With DFT (r2SCAN), we obtain for a neutral U monovacancy (V_U) in Al4 Co1 U1 in P-62m, No. 189 (U-rich) an unrelaxed defect formation energy of 3.01 eV and a total moment difference (final − initial) of 2.6 μB.
With DFT (r2SCAN), we obtain for a neutral N monovacancy (V_N) in Sr(NO3)2 (strontium nitrate) in Pa-3, No. 205 (N-rich) an unrelaxed defect formation energy of 7.42 eV and a total moment difference (final − initial) of 1 μB.
Calculations on a neutral As monovacancy (V_As) in As1 Ca2 P1 Zn1 in Cmc2_1, No. 36 (As-rich) with DFT (r2SCAN) yield an unrelaxed defect formation energy of 3.74 eV and a total moment difference (final − initial) of 1 μB.
Calculations on a neutral Ni monovacancy (V_Ni) in Ni1 Pt3 in P4/mmm, No. 123 (Ni-rich) with DFT (r2SCAN) yield an unrelaxed defect formation energy of 1.52 eV and a total moment difference (final − initial) of -1.4 μB.
With DFT (r2SCAN), we obtain for a neutral Mg monovacancy (V_Mg) in Ca2 Mg1 Pd2 in Immm, No. 71 (Mg-rich) an unrelaxed defect formation energy of 1.48 eV and a total moment difference (final − initial) of 0.0 μB.
Calculations on a neutral Nb monovacancy (V_Nb) in A15 Nb3Ga in Pm-3n, No. 223 (Nb-rich) with DFT (r2SCAN) yield an unrelaxed defect formation energy of 2.08 eV and a total moment difference (final − initial) of 0.0 μB.
Calculations on a neutral Ba monovacancy (V_Ba) in B6 Ba2 Mg1 O12 in R-3, No. 148 (Ba-rich) with DFT (r2SCAN) yield an unrelaxed defect formation energy of 12.15 eV and a total moment difference (final − initial) of 2 μB.
With DFT (r2SCAN), we obtain for a neutral Ag vacancy in SrAg2F8 in I422 (Ag-rich) an unrelaxed defect formation energy of 7.98 eV and a total moment difference (final − initial) of 1 μB.